DFT results

reduced-density amorphous InGaZnO4 (ρ = 5.53 g cm⁻³), Ga atom (neighbours O at 1.84, 1.86, 1.87 and 1.89 Å; nearest metal Zn at 3.05 Å), defect-free, melt-quenched sample 6 by r²SCAN (remark: not checked against measurements; a learned potential made the glass) -> initial-state Ga 1s binding energy relative to the average for gallium in the defect-free film 0.21 eV